vdW-DF3-opt1 predicts that the (11-20) surface of CsTlZn2Sb2 (P-3m1) (9.0 Å film) has an electron affinity of 2.92 eV.

vdW-DF3-opt1 gives ordered CdSe0.5Te0.5(110) surface (#26) (11.5 Å film) an electron affinity of 4.57 eV.

HSE06 gives an atomically thin sheet of HfZrSSe3 an electron affinity of 4.93 eV.

LDA predicts that ordered In0.5Ga0.5Bi(110) surface (#122) (9.2 Å film) has an electron affinity of 3.98 eV.

HSE06+D3 gives an atomically thin sheet of ZrTeSe4 (#12) (2 layers) an electron affinity of 4.54 eV.

HSE06 predicts that ZrMoO4(110) surface (#141) (8.8 Å film) has an electron affinity of 2.42 eV.

PBEsol gives In2Al2P3As(11-20) surface (#156) (10.1 Å film) an electron affinity of 3.95 eV.

PBEsol predicts that Ba3SiI2(010) surface (#70) (6.9 Å film) has an electron affinity of 2.23 eV.